Computed values

ordered Mg$_{0.5}$Zn$_{0.5}$Pd (space group I4/mmm), neutral Mg on the Zn site, vs. pure elements, 32 atoms/cell by PBEsol => formation energy -0.1 eV
BiY$_{2}$Te (space group R$\bar{3}$m), neutral O at an interstitial site, vs. pure elements, 28 atoms/cell by SevenNet-0 (machine-learned potential) => formation energy -4.7 eV
Pt$_{7}$Ge (space group Fm$\bar{3}$m), neutral Pt-site vacancy (next to 2 Ge and 10 Pt), Ge-rich limit, 32-atom supercell by MS1 (remark: doubtful: it includes the strain energy of another functional's geometry) => formation energy 0.6 eV
PtPdSi (space group Pnma), neutral Pd vacancy, 24-atom cell, from the pure elements by rMS-RPBEl (remark: doubtful: it includes the strain energy of another functional's geometry) => formation energy 1.6 eV
In$_{2}$CuAsTe$_{2}$ (space group I$\bar{4}$m2), neutral As-site vacancy, vs. pure elements, 30 atoms/cell by PBEsol => formation energy 2.1 eV
ordered Sn$_{0.375}$Ge$_{0.25}$Si$_{0.375}$ (space group Pmm2), neutral Si on the Sn site (site 2 of 3), vs. pure elements, 32 atoms/cell by PBEsol => formation energy 0.0 eV
VLiF$_{6}$ (space group C2/m), neutral Li-site vacancy, vs. pure elements, 32 atoms/cell by PBEsol => formation energy 7.5 eV
ordered In$_{2}$S$_{1.5}$Se$_{1.5}$ (space group Cm), neutral In-site vacancy (site 4 of 4), vs. pure elements, 30 atoms/cell by HSE06 => formation energy 3.8 eV
PtNb$_{2}$Si$_{2}$ (space group P4/mbm), neutral Nb-site vacancy, vs. pure elements, 30 atoms/cell by HSE06 (remark: doubtful: it includes the strain energy of another functional's geometry) => formation energy 1.6 eV
ScHf3Al8 (space group P3m1), neutral Hf vacancy (next to 12 Al, 1 Hf and 3 Sc), 36-atom cell, from the pure elements by PET-MAD-S 1.6 (machine-learned potential) => formation energy 2.4 eV
ordered Ta$_{0.25}$Nb$_{0.75}$P (space group P1), neutral Nb-site vacancy (site 3 of 4), vs. pure elements, 32 atoms/cell by N12 (remark: doubtful: it includes the strain energy of another functional's geometry) => formation energy 5.8 eV
ordered Ge$_{0.5}$Si$_{0.5}$O$_{2}$ (space group P$\bar{4}$2$_{1}$m), neutral Si-site vacancy, vs. pure elements, 24 atoms/cell by PBEsol+D3 (remark: doubtful: it includes the strain energy of another functional's geometry) => formation energy 14.7 eV
Fe$_{2}$Ge$_{3}$ (space group P$\bar{4}$c2), neutral C at an interstitial site, Ge-rich limit, 40-atom supercell by PBEsol => formation energy 3.2 eV
Al$_{3}$Ni$_{2}$La (space group P6/mmm), neutral Al on the Ni site, vs. pure elements, 54 atoms/cell by HSE06 (remark: doubtful: it includes the strain energy of another functional's geometry) => formation energy 0.2 eV
IrTa (space group P4/mmm), neutral H at an interstitial site, Ta-rich limit, 32-atom supercell by r²SCAN => formation energy 0.2 eV
MnTlSbI$_{6}$ (space group P312), neutral Li at an interstitial site, vs. pure elements, 27 atoms/cell by MACE-MPA-0 (machine-learned potential) => formation energy -1.6 eV
Zn$_{5}$Sc$_{6}$Si (space group Cmmm), neutral Sc-site vacancy (8-fold site), vs. pure elements, 36 atoms/cell by PBEsol => formation energy 2.2 eV
PtSeTe (space group P3m1), neutral Se vacancy (site 2 of 4), 36-atom cell, from the pure elements by r2SCAN+rVV10 => formation energy 1.9 eV
Sn$_{2}$CuPd$_{5}$ (space group Pbam), neutral Sn on the Pd site (site 2 of 3), vs. pure elements, 32 atoms/cell by TM (remark: doubtful: it includes the strain energy of another functional's geometry) => formation energy 0.9 eV
Al$_{2}$In$_{2}$N$_{3}$P (space group Pm), neutral P-site vacancy (next to 2 Al and 2 In), vs. pure elements, 32 atoms/cell by r2SCAN+D3(BJ)-ATM => formation energy 1.1 eV
Zr$_{8}$CN$_{7}$ (space group P4/mmm), neutral Zr-site vacancy (site 2 of 4), vs. pure elements, 32 atoms/cell by r²SCAN => formation energy 4.2 eV
Ga$_{2}$CuRh$_{4}$Mn (space group P4/mmm), neutral Ga-site vacancy (site 1 of 2), vs. pure elements, 32 atoms/cell by PBEsol (remark: not the ground state) => formation energy 3.7 eV
Zn$_{5}$Ag (space group P$\bar{6}$2m), neutral Zn on the Ag site, Zn-rich limit, 36-atom supercell by r²SCAN => formation energy 0.2 eV
Bi$_{2}$Sc$_{3}$Se (space group C2/m), neutral Se-site vacancy, vs. pure elements, 36 atoms/cell by MACE-MPA-0 (machine-learned potential) => formation energy 4.3 eV
Al$_{3}$Ga$_{2}$InSb$_{6}$ (space group Pm), neutral Ga-site vacancy (site 1 of 2), vs. pure elements, 48 atoms/cell by PBEsol (remark: doubtful) => formation energy 2.0 eV
Fe2Pt9Zn (space group P4/mmm), neutral Fe-on-Pt antisite (site 1 of 4), 48-atom cell, from the pure elements by SevenNet-0 (machine-learned potential) => formation energy -0.1 eV
Ti$_{3}$Sc (space group P6$_{3}$/mmc), neutral Ti-site vacancy, Ti-rich limit, 24-atom supercell by r²SCAN => formation energy 2.2 eV
La2Zn4Ga3Sn (space group P-4m2), neutral B interstitial, 30-atom cell, from the pure elements by r2SCAN+SOC (remark: doubtful: it includes the strain energy of another functional's geometry) => formation energy 2.8 eV
Zn$_{4}$Sc$_{3}$La (space group P4/mmm), neutral Sc-site vacancy (site 3 of 3), vs. pure elements, 32 atoms/cell by PET-OMat-S (machine-learned potential) => formation energy 2.0 eV
NaSO$_{2}$Br (space group P2$_{1}$/m), neutral Na-site vacancy, vs. pure elements, 30 atoms/cell by LDA (remark: doubtful: it includes the strain energy of another functional's geometry) => formation energy 4.4 eV
Pt$_{2}$Ir$_{2}$La$_{2}$P$_{3}$ (space group I$\bar{4}$m2), neutral P-site vacancy (4-fold site), vs. pure elements, 36 atoms/cell by r²SCAN => formation energy 3.9 eV
Pb$_{2}$Zr$_{6}$O (space group P4/mnc), neutral Zr-site vacancy (site 1 of 2), vs. pure elements, 36 atoms/cell by BEEF-vdW (remark: doubtful: it includes the strain energy of another functional's geometry) => formation energy 1.3 eV